Computed values

Ca substituting for In in corundum-type In2O3 (R-3c) (1 in 16) was studied in hybrid DFT (HSE06) (remark: doubtful: it includes the strain energy of another functional's geometry), where its substitution energy equals 0.02 eV.

Within DFT (LDA), the (10-10) surface of Pd6SnTe2 (P-62m) (film thickness 12.9 Å) (remark: doubtful: it includes the strain energy of another functional's geometry) is found to have a surface energy of 1.05 J/m².